Computed values

S_Si at the (112)[1-10] symmetric tilt grain boundary in C11b WSi2 (area per solute atom of 0.82 nm²) was studied in r2SCAN (remark: not checked against measurements; the solute relaxes over 1 Å off that site), where its E_seg,min (from a substitutional site in bulk WSi2, negative if bound) equals -2.20 eV.